Calculated properties

## Ga dangling bond with three N back-bonds and added CH₃ near the Si₃N₄ interface on the polar faces of GaN, distance from interface 1 0.6 Å, within GaN, (0001) Ga-face in contact with Si₃N₄
HISS results
remark: one site in one model; the site was built around H, so may be tight; a lower structure may be missing; its depth differs with its charge; not checked against measurements
binding energy (positive if bound) relative to a free CH₃ radical, charge 0 before and after: 1.70 eV
binding energy (positive if bound) relative to a free CH₃ radical, Fermi level at mid-gap of GaN: 0.61 eV

## initially clean Cu(100) with 7.9 Cl atoms added per nm², recoil ejection of Cu from the surface, kick along the outward normal to the Cu atom, which has 8 Cu-Cu and 2 Cu-Cl bonds to the surface and lies 1.66 Å below the highest atom, 1.01 nm² cell at 0 K, one trajectory after a recoil of 6.237 eV, the departing fragment being the kicked atoms with any ligands that hung on them, less any that have broken away
r2SCAN molecular dynamics results
kinetic energy of the departing fragment along the surface normal at t = 13.53 fs: 5.57 eV
kinetic energy of the departing fragment along the surface normal at t = 24.96 fs: 4.46 eV
kinetic energy of the departing fragment along the surface normal at t = 40.33 fs: 3.72 eV
kinetic energy of the departing fragment along the surface normal at t = 53.88 fs: 3.47 eV
kinetic energy of the departing fragment along the surface normal at t = 70.95 fs: 3.02 eV
kinetic energy of the departing fragment along the surface normal at t = 89.69 fs: 2.34 eV

## gaseous Co(C2Me2)(CO)2(NO), name: (2-butyne)dicarbonyl(nitrosyl)cobalt
binary-encounter-Bethe (BEB) theory on Hartree-Fock orbitals with an ωB97M-V threshold results
remark: not checked against measurements; its ionization threshold is unsure; spin-contaminated
total ionisation cross section σ_ion for 50 eV electrons: 16.7 Å²
total ionisation cross section σ_ion for 70 eV electrons: 18.8 Å²
total ionisation cross section σ_ion for 100 eV electrons: 19.4 Å²
total ionisation cross section σ_ion for 200 eV electrons: 16.9 Å²
total ionisation cross section σ_ion for 500 eV electrons: 10.8 Å²
total ionisation cross section σ_ion for 1000 eV electrons: 6.75 Å²

## ZrB₂ (zirconium diboride) (P6/mmm), F interstitial migration
r2SCAN+rVV10 on rescaled r2SCAN geometries results
remark: not checked against measurements
diffusion barrier in the (001) plane without zero-point correction: 1.32 eV
diffusion barrier in the (001) plane with r2SCAN zero-point correction: 1.30 eV

## La₂Si₂O₇ glass, reaction Si-O + HF → Si-F + H-O of one molecule with one Si-O bond, at one 1.61 Å bond chosen for a low-energy saddle point, where the Si under attack has 4 O neighbours and the leaving O has 1 Si and 2 La, its other bonds lying at 121° and 125° to this one
r2SCAN on r2SCAN+rVV10 geometries results
remark: barely checked against measurements; a learned potential made the glass; other bonds change too; probably about 0.2 eV too low, to judge by coupled cluster on molecules; the search is unsure in glasses with a metal; includes the molecule's move from another atom, where it may react more easily; next to no barrier is left with zero-point energy; the attacked bond doesn't fully break
E_act with respect to the molecule's most favorable state next to the bond: 0.02 eV

## intermediate in the aqueous oxidation of the Si-H bond of Si(SiH3)2(OH)-H (a cluster model of silicon) by ClO⁻, 3 further explicit waters, etchant at 1 mol/L, multistep oxidation; at this point: adduct
B3LYP-D4/C-PCM results
Si–H distance to the leaving group: 1.486 Å

## aqueous conversion of [Co(C6H4O7)(H2O)3]⁻ (octahedral, singlet, ligand bound by 1 alcohol O and 2 carboxyl O) to [Co(C6H5O7)(OH)(H2O)2]⁻ (octahedral, quintet, ligand bound by 1 alcohol O and 2 carboxyl O, protonated at carboxyl O), balanced by liquid water; ligand, in any protonation state: citrate
r2SCAN-D4/SMD//B3LYP-D4 with no outer waters results
remark: not checked against measurements
ΔG⦵ at 25 °C: 25.3 kJ mol⁻¹

## aqueous cleavage of the Ge-Ge bond of Ge(OGeH3)(GeH3)2-GeH3 (a cluster model of germanium under its native oxide) by F⁻, 3 additional explicit water molecules, 1 M etchant, direct pathway without adduct formation
ωB97M-V/SMD//B3LYP-D4 results
remark: this method missed its lab check; the change with temperature is unreliable; ωB97M-V's barriers for Ge and SiGe are far above those from measured etch rates
Gibbs energy of activation at 80 °C taken as the largest increase from the reactants or any preceding minimum: 145.7 kJ mol⁻¹
log10(k_Eyring/s⁻¹) per bond at 80 °C with 1 mol/L etchant: -8.7

## a-InGaZnO (In:Ga:Zn = 2:3:1), Zn atom (bonded to 5 O at 1.92 to 2.23 Å), defect-free, melt-quenched sample 5
HSE06 on r2SCAN geometries results
remark: such values missed their lab check; a learned potential made the glass
⁶⁷Zn C_Q: 22.1 MHz

## sixfold-coordinated site on ScF₃(100), reaction ScBr* + 2 F* → Sc vacancy + ScF2Br(g) at a top Sc atom (originally bonded to 6 F), surface area of 1.62 nm² per cell
r2SCAN+rVV10 results
remark: not checked against measurements; includes a rearrangement of the surface; the vacancy's form may be peculiar to r2SCAN+rVV10
energy change on desorption of the etch product: 4.67 eV

## elementary step CHC* → C2* + H* over Al/Rh-terminated RhAl(110) with 15.8 Al adatoms per nm², in-plane cell area 1.01 nm²
harmonic transition-state theory on r2SCAN+rVV10//rev-vdW-DF2 results
remark: the same calculation in rev-vdW-DF2 missed its lab check on clean surfaces' barriers; the surface itself rearranges; an adsorbed state may be short-lived
log10 k_f(200 °C) in s⁻¹: 1.3
log10 k_f(300 °C) in s⁻¹: 3.4
log10 k_f(400 °C) in s⁻¹: 4.9

## monoclinic hafnium dioxide (P2₁/c), N incorporated on the O sublattice neighboring Ta incorporated on the Hf sublattice, charge +1, spin 1/2, on the O site with 3 Hf at a mean 2.08 Å, about C1 symmetry, nucleus: Hf with 6 O at 2.05 to 2.24 Å and 1 N at 2.16 Å, 2.16 Å from the atom with the most spin
DD-PBE0 on HSE06 geometries results
remark: hardly checked against measurements for such a metal; this charge is never the stable one; the isotropic part lacks core polarization
¹⁷⁷Hf Fermi contact hyperfine interaction: -19.0 MHz
dipolar ¹⁷⁷Hf hyperfine coupling constant T (A∥ = a_iso + 2T): 1.24 MHz

## α-cristobalite SiO2(101) with 4.9 single silanols per nm², N atom (in C12H31GaN3; bonded to 2 C and Ga; accepting an H bond from O) of reacted Ga(NEt2)3 (turned into C12H31GaN3 (with H from the slab, on O)), coverage 0.61 per nm²
HSE06 ΔSCF on r2SCAN+rVV10 geometries results
remark: its lab check passed, but had no case like this; other products may be lower
N 1s binding energy (referenced to the vacuum level of the adsorbate-free surface, calibrated to one measured line): 403.71 eV

## V_O–N complex near the a-La₂O₃/a-SiO₂ interface, in the amorphous La₂O₃, 0.5 Å away from interface 1
HSE06 results
remark: one site in one model
net spin moment, q = +2: 1 μB
nearest-neighbour distance of the N atom (N–O), q = +2: 1.333 Å
intrinsic atomic orbital (IAO) partial charge of N in charge state +2: -0.41 e
largest atomic Hirshfeld spin population, on N, charge state +2: 0.52 μB

## a-InGaZnO (In:Ga:Zn = 3:1:2), O atom (bonded to 1 In and 3 Zn; 3.10 Å from the defect) at an O vacancy with one H 2.8 Å away (charge -1; as H on metal; the missing O was bonded to 1 In, 1 Ga and 2 Zn; the metals nearest to the vacant site are Ga at 1.5 Å, In at 1.8 Å, Zn at 2.7 Å, Zn at 2.9 Å and Zn at 3.0 Å)
LAK on r2SCAN geometries results
remark: such values missed their lab check; a learned potential made the glass; it may ionize in a larger cell; metals trap two of the electrons, and in HSE06 such forms are almost never as stable as charge +1
C_Q(¹⁷O): 4.45 MHz

## GaAs (gallium(III) arsenide), Mo interstitial defect, electrically neutral
r2SCAN + T-matrix results
remark: not checked against measurements
first (lowest) phonon-scattering resonance frequency, from phase shifts, whether sharp or broad: 3.6 THz

## amorphous In-Zn-O with In:Zn = 1:5, O atom (bonded to 2 In and 2 Zn; 3.06 Å from the defect) at an O vacancy (charge 0; the missing O was bonded to 2 In and 2 Zn; nearest metals In at 1.2 Å, Zn at 2.0 Å, In at 2.5 Å, Zn at 2.7 Å and Zn at 3.6 Å)
r²SCAN results
remark: not checked against measurements; a learned potential made the glass; with the core hole its sign may differ
initial-state contribution to the O 1s binding energy shift from the average over O atoms in the defect-free film: 0.53 eV
change in the atom's initial-state O 1s binding energy on introducing the defect: -0.12 eV

## MgO (magnesia), Sc incorporated on the Mg sublattice neighboring a missing Mg atom, charge 0, spin 1/2, about Cs symmetry, nucleus: O with 6 Mg at 2.08 to 2.14 Å, 2.93 Å from the atom with the most spin
r2SCAN on HSE06 geometries results
remark: HSE06, which gave the structure, may spread the hole too far
electric quadrupole interaction constant eQV_zz/h of O-17: -0.80 MHz
spin density integrated over the atom's Voronoi cell: 0.038 electrons

## amorphous In-Ga-O with In:Ga = 1:2, O atom (bonded to 3 Ga; to 1 In and 2 Ga without the defect; 2.97 Å from the defect) at an O vacancy holding one H (charge +1; as H on metal; the missing O was bonded to 3 Ga; nearest metals Ga at 1.7 Å, Ga at 1.9 Å, Ga at 2.2 Å, In at 3.2 Å and Ga at 3.7 Å)
r²SCAN results
remark: not checked against measurements; a learned potential made the glass; includes a lasting rearrangement of the glass; without the cell's charged background, about 0.2 eV higher per unit of positive charge; with the core hole its sign may differ
initial-state contribution to the O 1s binding energy shift from the average over O atoms in the defect-free film: 0.30 eV
change in the atom's initial-state O 1s binding energy on introducing the defect: 0.28 eV

## interstitial H near the interface of SiO2 on relaxed Si0.25Ge0.75(001), 1.8 Å from interface 2 toward the Si₀.₂₅Ge₀.₇₅ bulk, bonded to 1 Ge and 1 Si when q = +1, to 1 Si when q = -1
HSE06 results
remark: one site in one model; a metastable level; this method missed its lab check; includes rebonding
vertical CTL from q = 0 to q = -1 with respect to the Si₀.₂₅Ge₀.₇₅ VBM: 0.64 eV
ionic relaxation energy in charge state -1 after a vertical transition from charge state 0: 0.55 eV
offset ΔQ of the potential energy minima in the configuration coordinate diagram, 0/-1: 4.2 amu^½ Å

## amorphous Ga2O3, Ga atom (neighbours O at 1.86, 1.86, 1.97 and 2.01 Å; nearest metal Ga at 2.66 Å; 1.8 Å from the defect) at an O vacancy with one H 3.0 Å away (charge 0; as H on metal; the missing O was bonded to 3 Ga; the metals nearest to the vacant site are Ga at 1.2 Å, Ga at 1.8 Å, Ga at 2.5 Å, Ga at 3.1 Å and Ga at 3.2 Å)
LAK on r2SCAN geometries results
remark: a learned potential made the glass; this form is never the stable one in HSE06
s-orbital spin population in the atom's PAW sphere: 0.019 electrons
p component of the local spin magnetization in the PAW sphere: 0.029 electrons
d-orbital spin population in the atom's PAW sphere: 0.020 electrons

## bixbyite dysprosium(III) oxide, Se incorporated on the O sublattice
DD-RSH-CAM results
distance between Se and its nearest neighbor O in the +6 charge state: 1.67 Å
selenium displacement from the lattice site in the +6 charge state: 2.40 Å
distance between Se and its nearest neighbor O in the +4 charge state: 1.74 Å
selenium displacement from the lattice site in the +4 charge state: 2.01 Å
distance between Se and its nearest neighbor O in the +2 charge state: 1.82 Å
selenium displacement from the lattice site in the +2 charge state: 1.37 Å

## bare (101̄0) face of AlN, N atom (in C6H18N3Ti; bonded to 2 C and Ti, and to Al of the surface; one of 2 alike) of the adsorbed product of the step Ti(NMe2)4 → Ti(NMe2)3* + NMe2*, θ = 1.08 nm⁻²
r2SCAN ΔSCF on r2SCAN+rVV10 geometries results
remark: its lab check passed, but had no case like this; the product may have lower forms
N 1s binding energy (referenced to the vacuum level of the adsorbate-free surface, calibrated to one measured line): 403.48 eV
N 1s binding energy shift relative to the substrate peak: 2.37 eV
N 1s CLS in the initial-state approximation, relative to the substrate peak: 2.08 eV
N 1s core-level shift from the substrate line (final-state part only): 0.29 eV

## Si (silicon), Zn at a substitutional site neighboring a Ni interstitial defect, most favourable atomic arrangement for each defect charge
DD-r2SCAN results
remark: the spin is unsure
lowest principal value of the force dipole tensor at defect charge q = 0 (positive when it dilates the crystal): -0.2 eV
P_2 (q = 0), elastic dipole tensor eigenvalue with P_1 ≤ P_2 ≤ P_3 (positive for expansion): -0.2 eV
P_1 in the 0 charge state (elastic dipole principal values ordered P_1 ≥ P_2 ≥ P_3, positive for dilatation of the crystal): 8.8 eV

## thermal ALD of Ir on Ir(111) using CpIr(C2H4)2 and O₃, doses: 10 Pa for 2 s then 100 Pa for 10 s, with 5 s purges
a mean-field microkinetic model on optB88-vdW//rev-vdW-DF2 (worse than guessing on published processes) results
remark: this model missed its lab check; the model has no sink for the precursor's carbon, so any that stays limits growth; saturation is unsure, as dense layers rebuild the surface; no growth of Ir, with solid IrO2 favoured; that may be false, as this functional puts deposition too far uphill; not yet steady
net growth per cycle (GPC) of Ir at 100 °C: 0.013 atoms/nm²

## 4H-SiC (P63mc), S on C's site next to Sc on Si's site, 4H polytype, charge +1, on the C site with 4 Si at 1.89 Å and the Si site with 4 C at 1.88 to 1.89 Å
r²SCAN results
average Bader charge of 3 C atoms 2.4 Å from the defect center: -2.61 e
average Bader charge of 3 Si atoms 2.9 Å from the defect center: 2.71 e
average Bader charge of 4 C atoms 3.4 Å from the defect center: -2.73 e
Bader charge on a single C atom at 3.6 Å from the defect centre: -2.65 e
average Bader charge of 3 Si atoms 3.7 Å from the defect center: 2.71 e
Bader charge on a single Si atom at 4.5 Å from the defect centre: 2.73 e

## quartz-type germanium oxide, F incorporated on the O sublattice neighboring Si incorporated on the Ge sublattice, charge 0, spin 1/2, about C1 symmetry, nucleus: O with 2 Ge at 1.74 to 1.78 Å, 1.78 Å from the atom with the most spin
r2SCAN on HSE06 geometries results
remark: this charge is never the stable one
electric quadrupole interaction constant eQV_zz/h of O-17: -6.57 MHz
spin density integrated over the atom's Voronoi cell: 0.125 electrons

## HfC (hafnium monocarbide) (Fm3̄m), W diffusion by exchange with a vacancy, at a Hf lattice site with a paired Hf vacancy, rich limits bounded by the pure elements or by spontaneously forming vacancies, no competing compounds included
r²SCAN results
remark: this method missed its lab check; a lower path may be missing; diffusion in real samples may be far faster
activation energy of diffusion with equilibrium vacancies, Hf-rich: 13.69 eV
activation energy of diffusion with equilibrium vacancies, C-rich: 12.25 eV

## ScAl₇N₈ (Cm), Br incorporated on the N sublattice, chemically ordered alloy, 2a site, 4 Al neighbors, mean bond length 1.94 Å
HSE06 results
distance between Br and its nearest neighbor Al in the +2 charge state: 2.40 Å
bromine displacement from the lattice site in the +2 charge state: 0.11 Å
distance between Br and its nearest neighbor Al in the 0 charge state: 2.32 Å
bromine displacement from the lattice site in the 0 charge state: 0.66 Å
distance between Br and its nearest neighbor Al in the -1 charge state: 2.28 Å
bromine displacement from the lattice site in the -1 charge state: 0.73 Å

## a-InGaZnO (In:Ga:Zn = 1:3:6), O atom (bonded to 1 In, 1 Ga and 1 Zn; 3.60 Å from the defect) at an O vacancy (charge 0; the missing O was bonded to 1 In, 1 Ga and 2 Zn; nearest metals In at 1.6 Å, Ga at 1.9 Å, Zn at 2.1 Å, Zn at 2.1 Å and Zn at 3.5 Å)
LAK on r2SCAN geometries results
remark: such values missed their lab check; a learned potential made the glass
C_Q(¹⁷O): 3.27 MHz

## WSe₂ (tungsten diselenide), recoiling W atom, 2H stacking, PKA with 6 bonded Se, 150-atom cell, 0 K, lattice from r2SCAN+rVV10, launched along [-1 0.52 0.48 0.11] (36° from a bonded neighbour), path 0.9 Å from the W atom 3.2 Å in front, one trajectory with 51.4 eV recoil energy
r2SCAN molecular dynamics results
PKA displacement at t = 1058.43 fs: 0.90 Å

## a Ge vacancy near the interface of SiO2 on Si0.75Ge0.25(110) strained to Si, 6.8 Å into the Si0.75Ge0.25 from interface 1, at a site bonded to 1 Ge + 3 Si
HSE06 results
remark: one site in one model; shallow levels aren't counted; a nearby site is lower; a lower state of another sort isn't counted
most stable defect charge state with the Fermi energy at the valence-band maximum of Si₀.₇₅Ge₀.₂₅: 0.00 e
stable charge state at the CBM of Si₀.₇₅Ge₀.₂₅: -2 e